Simulation summary

reaction Ru(PhEt)(chd)* → Ru(chd)* + PhEt* on Ru(10-15) precovered with 5.9 CO per nm², 1.69 nm² cell, PhEt: ethylbenzene, chd: 1,3-cyclohexadiene | rev-vdW-DF2 (remark: this method missed its lab check on clean surfaces' barriers) | energy of the transition state relative to the gas-phase reactant -4.46 eV
CH3CH2OH* dissociation into CH3CH2O* + H* on the Mo(110) surface at an acac coverage of 2.3 nm⁻², 1.75 nm² cell, acac: acetylacetonate | r2SCAN+rVV10//rev-vdW-DF2 (remark: the same calculation in rev-vdW-DF2 missed its lab check on clean surfaces' barriers; the layer has a lower arrangement that the search missed; the barrier may be too high, as the path starts above the reactants' lowest state; any barrier to entering the layer is left out) | energy of the transition state relative to the gas-phase reactant -0.48 eV
dissociation of adsorbed CH3CH(CH3)OH into adsorbed CH3CH(CH2)OH and H on the Ir(111) surface precovered with 1.9 MeCp ligands per nm², periodic surface cell of 1.61 square nanometres | r2SCAN+rVV10//rev-vdW-DF2 (remark: the same calculation in rev-vdW-DF2 missed its lab check on clean surfaces' barriers; any barrier to entering the layer is left out) | energy of the transition state relative to the gas-phase reactant -0.12 eV